ordered Mg<sub>0.5</sub>Zn<sub>0.5</sub>O(0 1 0) surface (space group Pmc2<sub>1</sub>, no. 26) by DFT (r2SCAN) => ionisation energy 6.51 eV
PtHfO<sub>4</sub>(0 1 0) surface (space group Cmmm, no. 65) by DFT (r2SCAN) => ionisation energy 6.13 eV
perovskite LaLuO<sub>3</sub>(1 0 0) surface by DFT (r2SCAN) => ionisation energy 5.46 eV
PtO<sub>2</sub>(0001) surface (space group R-3m, no. 166) by r²SCAN+D4 => ionisation energy 7.18 eV
Sm<sub>4</sub>Ti<sub>3</sub>O<sub>12</sub>(0001) surface (space group R-3, no. 148) by DFT (r2SCAN) (remark: 4f levels left out) => ionisation energy 6.13 eV
RuI<sub>3</sub>(0 1 0) surface (space group Pmmn, no. 59) by r²SCAN+rVV10 => ionisation energy 5.41 eV
CsV3O8 (space group P21/m), (001) surface by r²SCAN+U => ionisation energy 5.75 eV
TiSi<sub>5</sub>O<sub>12</sub>(1 0 1) surface (space group C2, no. 5) by DFT (r2SCAN) => ionisation energy 8.19 eV
AgZnPSe<sub>4</sub>(1 0 0) surface (space group I-4, no. 82) by r²SCAN+rVV10 => ionisation energy 5.87 eV
La<sub>3</sub>Cu<sub>3</sub>BiSb<sub>3</sub>(2 0 -1) surface (space group C2, no. 5) by DFT (r2SCAN) => ionisation energy 3.32 eV
K6MnZrTiO4F8 (space group C2/m), (010) surface by r²SCAN+rVV10 => ionisation energy 2.86 eV
Al2Si2O7 (space group C2/m), (110) surface by DFT (r2SCAN) => ionisation energy 8.22 eV
CsNaY<sub>3</sub>(O<sub>2</sub>)F<sub>9</sub>(0001) surface (space group P-6m2, no. 187) by r²SCAN+rVV10 => ionisation energy 6.03 eV
YOF (space group Pbca), (100) surface by DFT (r2SCAN) => ionisation energy 6.88 eV
LaY<sub>7</sub>O<sub>12</sub>(0 1 1) surface (space group C2/c, no. 15) by DFT (r2SCAN) => ionisation energy 5.51 eV
Pt<sub>2</sub>TiO<sub>6</sub>(1 0 1) surface (space group P2/m, no. 10) by DFT (r2SCAN) => ionisation energy 6.91 eV
K<sub>2</sub>PdC<sub>2</sub>(10-10) surface (space group P-3m1, no. 164) by DFT (r2SCAN) => ionisation energy 2.28 eV
BPH4 (space group Pmn21), (010) surface by r²SCAN+rVV10 => ionisation energy 7.32 eV
tetragonal ZrOS(0 0 1) surface by DFT (r2SCAN) => ionisation energy 6.97 eV
SiC (space group P42/mnm), (100) surface by DFT (r2SCAN) => ionisation energy 5.46 eV [observed: SiC (cubic, F-43m): ionisation energy = 7 eV (photoemission threshold)]
Sn<sub>3</sub>O<sub>4</sub>(1 1 0) surface (space group P4<sub>2</sub>/mbc, no. 135) by DFT (r2SCAN) => ionisation energy 4.80 eV
ZnBeS<sub>2</sub>(1 1 0) surface (space group Pmc2<sub>1</sub>, no. 26) by DFT (r2SCAN) => ionisation energy 6.40 eV
Zn<sub>3</sub>AsP(1 1 2) surface (space group I4<sub>1</sub>/acd, no. 142) by r²SCAN+rVV10 => ionisation energy 4.61 eV
Na<sub>3</sub>PSe<sub>4</sub>(1 0 1) surface (space group P-42<sub>1</sub>c, no. 114) by r²SCAN+rVV10 => ionisation energy 4.20 eV